DFT results

Si (silicon) [Fd-3m], under uniaxial strain perpendicular to (110), in-plane lattice parameters fixed
functional: RPBE
true tensile stress at 18% strain: 18.8 GPa
true tensile stress at 21% strain: 19.7 GPa
true tensile stress at 24% strain: 20.2 GPa
true tensile stress at 27% strain: 20.1 GPa
true tensile stress at 30% strain: 19.8 GPa
true tensile stress at 33% strain: 19.2 GPa

AlN [P63mc], ordered alloy with Y on 1 of 8 Al sites, wurtzite structure, neutral Al7YN8 cell of symmetry P3m1, in tension along [0001], other stresses relaxed
functional: RPBE
true tensile stress at 12.1% strain: 25.0 GPa
true tensile stress at 12.5% strain: 25.0 GPa
true tensile stress at 12.8% strain: 24.5 GPa

GaAs (gallium arsenide) [F-43m], ordered alloy formed by replacing 1 out of every 8 Ga atoms with B, F-43m Ga7BAs8 cell, zero net charge, [111] tensile loading, transverse and shear stresses relaxed
functional: PBEsol
true tensile stress at 10.6% strain: 10.4 GPa
true tensile stress at 11.2% strain: 9.93 GPa
true tensile stress at 12.5% strain: 10.0 GPa

RuAl (ruthenium aluminide) [Pm-3m], stretched along [111] with all other stress components relaxed to a constant 8 GPa hydrostatic pressure, stress and strain in excess of their hydrostatic values
functional: PBEsol
true tensile stress at 1% strain: 3.59 GPa
true tensile stress at 2.5% strain: 8.37 GPa
true tensile stress at 5% strain: 15.0 GPa
true tensile stress at 7.5% strain: 20.0 GPa
true tensile stress at 10% strain: 23.7 GPa
true tensile stress at 12.5% strain: 26.2 GPa